Computed values

r2SCAN meta-GGA predicts that Zr2NbPt (space group P4/mmm) has a perceptual lightness L* of 84, an a* of -1, a CIELAB b* of 6 and a CIE 1976 a,b chroma of 6. r2SCAN meta-GGA predicts that Pd2PtSi (space group Fmmm) has a perceptual lightness L* of 81, an a* of -1, a CIELAB b* of 5 and a CIE 1976 a,b chroma of 5. r2SCAN meta-GGA gives NbNiP2 (space group P6_3/mmc) a perceptual lightness L* of 75, an a* of -5, a CIELAB b* of 10 and a CIE 1976 a,b chroma of 11. r2SCAN meta-GGA gives NbGeSb (space group P4/nmm) a perceptual lightness L* of 76, an a* of -1, a CIELAB b* of -3 and a CIE 1976 a,b chroma of 3. r²SCAN+rVV10 gives SnSbTe3 (space group P2_1/m) a perceptual lightness L* of 80, an a* of -1, a CIELAB b* of -6 and a CIE 1976 a,b chroma of 6. r2SCAN meta-GGA gives HfIr2Zn (space group Fm-3m) a perceptual lightness L* of 79, an a* of 4, a CIELAB b* of 20 and a CIE 1976 a,b chroma of 21. r2SCAN meta-GGA gives Ba2Pd4Ga3Si (space group P-4m2) a perceptual lightness L* of 85, an a* of -4, a CIELAB b* of 14 and a CIE 1976 a,b chroma of 15. r2SCAN meta-GGA gives CaMgZn (space group Pnma) a perceptual lightness L* of 91, an a* of -2, a CIELAB b* of 7 and a CIE 1976 a,b chroma of 7. r2SCAN meta-GGA predicts that tetragonal GeAs has a perceptual lightness L* of 82, an a* of -4, a CIELAB b* of -4 and a CIE 1976 a,b chroma of 6. r²SCAN+rVV10 predicts that ZrNbSe4 (space group P2/m) has a perceptual lightness L* of 65, an a* of -1, a CIELAB b* of 13 and a CIE 1976 a,b chroma of 13. r2SCAN meta-GGA predicts that Ba2Mg6ZnAl (space group R-3m) has a perceptual lightness L* of 85, an a* of 1, a CIELAB b* of 0.00 and a CIE 1976 a,b chroma of 1. r2SCAN meta-GGA gives Ba2Pt4AgSn3 (space group P-4m2) a perceptual lightness L* of 78, an a* of 1, a CIELAB b* of 13 and a CIE 1976 a,b chroma of 13. r2SCAN meta-GGA gives TiNiAg (space group I4mm) a perceptual lightness L* of 77, an a* of -4, a CIELAB b* of -3 and a CIE 1976 a,b chroma of 5. r2SCAN meta-GGA gives YPd9Bi2 (space group P4/mmm) a perceptual lightness L* of 82, an a* of 0.00, a CIELAB b* of 3 and a CIE 1976 a,b chroma of 3. r2SCAN meta-GGA predicts that Ra2CaRuO6 (space group Fm-3m) has a perceptual lightness L* of 57, an a* of -2, a CIELAB b* of 0.00 and a CIE 1976 a,b chroma of 2. r2SCAN meta-GGA gives HfAuZn (space group P63/mmc) a perceptual lightness L* of 77, an a* of -2, a CIELAB b* of 3 and a CIE 1976 a,b chroma of 4. r²SCAN+U predicts that NiSbO4 (space group I4_1md) has a perceptual lightness L* of 47, an a* of 26, a CIELAB b* of 12 and a CIE 1976 a,b chroma of 28. r2SCAN meta-GGA predicts that YC2 (space group C2/m) has a perceptual lightness L* of 67, an a* of 1, a CIELAB b* of 2 and a CIE 1976 a,b chroma of 2. r2SCAN meta-GGA gives Ca6Zn5Sn (space group Immm) a perceptual lightness L* of 80, an a* of -1, a CIELAB b* of 1 and a CIE 1976 a,b chroma of 2. r2SCAN meta-GGA predicts that Hf2NiRhCu2Al2 (space group P-4m2) has a perceptual lightness L* of 69, an a* of 5, a CIELAB b* of -3 and a CIE 1976 a,b chroma of 6. r2SCAN meta-GGA predicts that Sc3Pt4Al (space group P4/mmm) has a perceptual lightness L* of 79, an a* of -4, a CIELAB b* of 19 and a CIE 1976 a,b chroma of 20. r2SCAN meta-GGA gives YBe13 (space group Fm-3c) a perceptual lightness L* of 75, an a* of 0.00, a CIELAB b* of 4 and a CIE 1976 a,b chroma of 4. r2SCAN meta-GGA predicts that La4Ni2Ag (space group Cmcm) has a perceptual lightness L* of 77, an a* of 3, a CIELAB b* of 3 and a CIE 1976 a,b chroma of 4. r2SCAN meta-GGA predicts that Ca2Au3Ga4Sb (space group P-4m2) has a perceptual lightness L* of 80, an a* of 4, a CIELAB b* of 0.00 and a CIE 1976 a,b chroma of 4.